Calculated properties

crystal	system	method	remark	result
β-Si3N4(0001) with 6.0 NH2 and 6.0 NH per nm²	Si atom (in Cl4H3N2Si2; bonded to N, Cl and Si, and to N of the surface) of the adsorbed product of the step N-Si(SiCl3)Cl2* + N2H4 → N-Si(SiCl3)Cl(NHNH2)* + HCl (earlier: Si2Cl6 binds at N-H and loses Cl as HCl; SiCl3 = trichlorosilyl), coverage 0.67 per nm²	HSE06 ΔSCF on r2SCAN+rVV10 geometries	its lab check passed, but had no case like this; the product may have lower forms	Si 2p3/2 BE (vs. E_vac of the adsorbate-free surface, one-point calibration to experiment) 106.09 eV; Si 2p3/2 binding energy shift relative to the substrate peak 1.41 eV
Si0.5Ge0.5(100)-(2×1), with one H on each dimer atom	surface Si atom (bonded to 3 Ge, and to N of the adsorbate; level with the adsorbate-free surface's top heavy atom) beside reacted NH (turned into NH2 (with H from the slab, on Si)), coverage 0.82 per nm²	r2SCAN ΔSCF on r2SCAN+rVV10 geometries	one random arrangement of the alloy; other products may be lower	Si 2p3/2 BE (vs. E_vac of the adsorbate-free surface, one-point calibration to experiment) 104.57 eV; Si 2p3/2 binding energy shift relative to the substrate peak 0.62 eV; Si 2p3/2 XPS shift due to initial-state effects, measured from the substrate's own peak 0.32 eV; final-state contribution to the Si 2p3/2 core-level shift relative to the substrate peak 0.30 eV
p(2×2) asymmetric-dimer reconstruction of clean Si(100)	surface Si atom (bonded to 3 Si, and to Si of the adsorbate; 0.4 Å below the adsorbate-free surface's top heavy atom) beside reacted SiH2(NHtBu)2 (split into C8H21N2Si (on Si) and H (on Si)), 0.42 nm⁻² coverage	r2SCAN ΔSCF on r2SCAN+rVV10 geometries	its lab check passed, but had no case like this; other products may be lower	Si 2p3/2 BE (vs. E_vac of the adsorbate-free surface, one-point calibration to experiment) 104.36 eV; Si 2p3/2 binding energy shift relative to the substrate peak 0.11 eV; Si 2p3/2 XPS shift due to initial-state effects, measured from the substrate's own peak 0.01 eV; final-state contribution to the Si 2p3/2 core-level shift relative to the substrate peak 0.10 eV
low-cristobalite SiO2 (101) facet terminated by single silanols at 4.9/nm²	Si atom (in C4H11O2Si; bonded to H and 2 O, and to O of the surface) of the adsorbed product of the step O-Si(OEt)3* → O-SiH(OEt)2* + MeCH=O (earlier: Si(OEt)4 binds at O-H and loses OEt as EtOH), 0.61 nm⁻² coverage	HSE06 ΔSCF on r2SCAN+rVV10 geometries	its lab check passed, but had no case like this; the product may have lower forms	Si 2p3/2 BE (vs. E_vac of the adsorbate-free surface, one-point calibration to experiment) 108.28 eV; Si 2p3/2 binding energy shift relative to the substrate peak -0.41 eV